Computed values

Si(100)-(2×1) surface with all dimers doubly occupied by F (one per dimer atom), recoil ejection of SiF from the surface, kick along the outward normal to the group SiF as a whole, which has 3 Si-Si bonds to the surface and whose Si lies 1.51 Å below the highest atom, 1.18 nm² cell at 0 K / HSE06 on r2SCAN geometries (remark: the same calculation in r2SCAN missed its lab check on differences between elements' cohesive energies) / frozen-atom removal energy (to take neutral SiF far away with every atom frozen) 6.29 eV